Simulation summary

Calculations on an In atom (bonded to 6 O; 2.89 Å from the defect) at interstitial H (charge +1; as a hydroxyl; nearest metals Zn at 2.4 Å, In at 2.7 Å, In at 2.9 Å, Zn at 2.9 Å and In at 2.9 Å) in InGaZnO4 in the amorphous phase with r2SCAN (remark: not checked against measurements; a learned potential made the glass; includes a lasting rearrangement of the glass; without the cell's charged background, about 0.2 eV higher per unit of positive charge; with the core hole its sign may differ) yield an initial-state In 1s binding energy relative to the average for indium in the defect-free film of -0.25 eV and an initial-state contribution to the In 1s binding energy shift, referenced to the same atom with no defect present of 0.03 eV.